dissociation of adsorbed CH<sub>3</sub>CH<sub>2</sub>CH<sub>3</sub> into adsorbed CH<sub>3</sub>CH<sub>2</sub>CH<sub>2</sub> and H on the Si/Ti-terminated Ti<sub>5</sub>Si<sub>3</sub>(0001) surface by rev-vdW-DF2 (remark: this method missed its lab check; the program warned about an electronic state) => activation barrier from the adsorbed reactant 0.32 eV, energy of the transition state relative to the gas-phase reactant -0.16 eV
dimerized Si(100) (2×1) fully covered by NH<sub>2</sub>/H pairs, one per dimer, with the NH<sub>2</sub> groups in line along one side of the row, surface N atom (bonded to H and Si, and to C of the adsorbate; level with the adsorbate-free surface's top heavy atom) beside reacted CF2 (turned into CHF2 (with H from the slab, on N)), coverage 0.85 × 10¹⁴ cm⁻² by r²SCAN on r²SCAN+rVV10 geometries (remark: other products may be lower) => Bader charge of N (ground state) -1.62 e, Bader charge of N (with the core hole, counting its charge) -1.39 e
the reactant complex of the gas-phase protolysis YCl3 + CH3OH → Y(CH3O)Cl2 + HCl, singlet by PW6B95-D3(BJ)//ωB97X-D3(BJ) (remark: not checked against measurements) => enthalpy at 298 K relative to the separated reactants -124.4 kJ/mol
wurtzite GaN [P63mc], Zn on Ga's site next to a vacancy of Ga, net spin 3 μB at charge -1 and 2 μB at charge -2 by HISS (remark: the spin is unsure; the pair isn't bound at some charges; from an extrapolated curve; such barriers missed their lab check, and real ones can be far lower) => classical capture barrier from the configuration-coordinate curves (electron capture at charge -1) 0.52 eV, classical capture barrier from the configuration-coordinate curves (hole capture at charge -2) 0.90 eV
β-Si<sub>3</sub>N<sub>4</sub>(0001) covered with NH<sub>2</sub> (6.0 nm⁻²) and NH (6.0 nm⁻²), band of the bend of NH bonded to two Si (the lower in wavenumber of 2 such; one mode per cell) at the reacting site before the step N-HfCl(NH2)2* + NH3 → N-Hf(NH2)3* + HCl (earlier: HfCl4 binds at N-H and loses Cl as HCl, then NH3 replaces the grafted group's Cl with NH2, releasing HCl (twice)), cell covering 1.5 square nanometres by r²SCAN+rVV10 (remark: not checked against measurements; less sure, as it couples to atoms that were held) => infrared intensity (per cell, field normal to the surface) 3.6 km/mol
hydroxylated monoclinic HfO<sub>2</sub> (001) facet with 7.6 μ-OH groups per nm², C atom (bonded to 2 H, C and S) of intact adsorbed EtSH, coverage 0.95 × 10¹⁴ cm⁻² by PBEsol ΔSCF on r²SCAN+rVV10 geometries (remark: its lab check passed, but had no case like this) => core-level C 1s binding energy (from the vacuum level of the adsorbate-free surface, calibrated to one measured line) 290.85 eV
amorphous multicomponent oxide with In, Ga and Zn cations in a mole ratio of 1:3:2, O atom (bonded to 3 Ga; 2.87 Å from the defect) at interstitial H (charge +1; as a hydroxyl; nearest metals Ga at 2.4 Å, In at 2.6 Å, Ga at 2.7 Å, Zn at 2.9 Å and Ga at 3.2 Å) by r2SCAN meta-GGA (remark: such values missed their lab check; a learned potential made the glass) => quadrupole coupling C_Q of ¹⁷O 5.59 MHz, field-gradient asymmetry η 0.33
cubic La<sub>2</sub>O<sub>3</sub> [Ia-3, cubic], substitutional aluminum on the lanthanum site (AlLa), Wyckoff position 24d, coordinated by 6 O at an average distance of 2.45 Å by r2SCAN meta-GGA (remark: this charge state isn't settled) => Bader charge of the Al atom (defect charge +3) 2.57 e
diamond-cubic Ge [Fd-3m], Ga on Ge's site next to a vacancy of Ge, at the measured lattice, charge -2, spin 1/2, about Cs symmetry, nucleus: Ge with 4 Ge at 2.45 to 2.48 Å, 4.29 Å from the atom with the most spin, mean of 2 alike by r²SCAN on HSE06 geometries (remark: probably depends on the cell's size; sensitive to the k-mesh) => net spin on the atom (in its Voronoi cell) 0.019 electrons
antipolar orthorhombic (Pbca) HfO<sub>2</sub> co-doped with 3.12 cat.% Ca and 6.25 cat.% Nb, σ = 0, single SQS configuration, Hf<sub>29</sub>Nb<sub>2</sub>CaO<sub>64</sub> by r²SCAN+rVV10 => effective coordination number of O 3.4, mean bond length of O 2.126 Å
pristine monoclinic ZrO<sub>2</sub>(-111), F atom (bonded to C; one of 2 alike) of intact adsorbed CHF3, coverage 0.75 × 10¹⁴ cm⁻² by HSE06 ΔSCF on r²SCAN+rVV10 geometries (remark: its lab check passed, but had no case like this) => core-level F 1s binding energy (from the vacuum level of the adsorbate-free surface, calibrated to one measured line) 694.11 eV
a free-standing (100) film of 6 cation layers cut from polar orthorhombic (Pca21) Hf0.5Zr0.5O2, polar axis c, Hf and Zr in alternate planes, 1×2 cell, bare, doped with 2 Nd for Hf and 1 O vacancy per 51 Å² cell, dopants in the second cation layer at the face with the lower vacuum level before doping by one-shot HSE06 on r²SCAN+rVV10 orbitals and geometries (remark: not checked against measurements; the doped film is only metastable) => solution energy (taking up hexagonal Nd2O3 and giving off monoclinic HfO2) 0.608 eV per Nd
amorphous gallium zinc oxide with an atomic Ga:Zn ratio of 2:1, O atom (neighbours Zn at 1.85 Å (which has 4 O), Ga at 1.86 Å (4 O), Ga at 1.88 Å (4 O)), non-defective cell, melt-quench realization 8, spectrum broadened by 1 eV, photon energies calibrated using the experimental ZnO peak by r²SCAN with a full core hole (remark: not checked against measurements; a learned potential made the glass) => peak cross-section of the O K-edge absorption (1st of 3 peaks) 1.04 Mb, peak cross-section of the O K-edge absorption (2nd of 3 peaks) 1.07 Mb, peak cross-section of the O K-edge absorption (3rd of 3 peaks) 0.42 Mb
α-cristobalite SiO<sub>2</sub>(101) surface with 4.9 single silanol groups per nm², band of the bend of OH bonded to Si (mixed with the motion of the slab's own bonds; the lower in wavenumber of 2 such; one mode per cell) at the reacting site after the step O-HfBr3* + NH3 → O-HfBr2(NH2)* + HBr (earlier: HfBr4 binds at O-H and loses Br as HBr), cell covering 1.6 square nanometres by r²SCAN+rVV10 (remark: such values missed their lab check in r2SCAN+rVV10; the product may have lower forms; less sure, as it couples to atoms that were held) => harmonic wavenumber 862 cm-1
Na-doped wurtzite ZnO with 4.17% cation substitution and compensating O vacancies on 2.08% of O sites, stress-free, single Zn<sub>46</sub>Na<sub>2</sub>O<sub>47</sub> special quasirandom structure, lowest-barrier path found without constraints for polarization reversal in 48 formula units by HSE06 on r²SCAN+rVV10 geometries => calculated band gap (at the transition state) 2.5 eV
clean Al(111), F atom (bonded to C; one of 2 alike) of intact adsorbed CF2, coverage 0.91 × 10¹⁴ cm⁻² by r²SCAN ΔSCF on r²SCAN+rVV10 geometries (remark: its lab check passed, but had no case like this; at best metastable, as a reacted form is lower) => core-level F 1s binding energy (from the Fermi level, calibrated to one measured line) 685.60 eV